Computed values

Crystal & System & Method & Minimum bond distance r_min(P–O) [Å] & Longest P–O bond length [Å] \\
\hline
gaseous trimethoxyphosphine (P(OMe)3) & P atom (bonded to 3 O), isolated molecule & r2SCAN+rVV10 & 1.61 & 1.65 \\